formula, symmetry, method, non-dissociative H2O adsorption energy with the r2SCAN functional [eV]
B4 Ga1 Mo2 Ta2(001), "Immm, orthorhombic", DFT-r2SCAN, -0.68